Within DFT (PBE), a sheet of WSeTe (two layers, parallel, Se over W) is found to have a computed E_g of 0.90 eV. tetragonal Rb2Li2SeS (space group #99) (1/1 superlattice) was studied in GW (G0W0 from PBE), where its computed E_g equals 4.06 eV. An atomically thin sheet of boron nitride (bilayer, 0° twist, N atop B) was studied in HSE06 hybrid DFT (remark: doubtful: the step to a band edge, which was taken from another method's bands, may not hold here), where its computed E_g equals 5.76 eV. An atomically thin sheet of NbOS was studied in DFT (PBE), where its computed E_g equals 0.00 eV. monoclinic Sn2SeS (space group #14) (2/2 superlattice) was studied in DFT-LDA, where its computed E_g equals 0.51 eV. Within DFT-LDA, an atomically thin sheet of stannic sulfide (bilayer, 0° twist, S atop Sn) is found to have a computed E_g of 1.18 eV. trigonal HfGeSi4C6 (space group #156) (2/2 superlattice) was studied in HSE06 hybrid DFT, where its computed E_g equals 1.21 eV. GdScO3 (space group P-3m1) (2 + 2 superlattice) was studied in B3LYP+D3(BJ)-ATM (remark: doubtful: the k-points may have missed a band edge, or a crossing of bands), where its computed E_g equals 5.50 eV. Within HSEsol, an atomically thin sheet of zirconium disulphide is found to have a computed E_g of 1.85 eV. tetragonal TiNbCuRuAl4 (space group #115) (2/2 superlattice) was studied in DFT (PBE), where its computed E_g equals 0.00 eV. monoclinic LaScTaNbO8 (space group #8) (2/2 superlattice) was studied in DFT (PBE), where its computed E_g equals 2.83 eV. K2PtC2 (space group P-3m1) was studied in DFT-LDA, where its computed E_g equals 0.87 eV. hexagonal WSiC2 (space group #186) was studied in SCAN, where its computed E_g equals 0.00 eV. CuAu-ordered AlGaN2 (space group P-4m2) (1 + 1 superlattice) was studied in GW (G0W0 from PBE), where its computed E_g equals 4.33 eV. cubic MgCd3S4 (space group #215) was studied in HSE06@PBE, where its computed E_g equals 2.46 eV. An atomically thin sheet of InGaSe2 was studied in DFT (PBEsol), where its computed E_g equals 1.55 eV.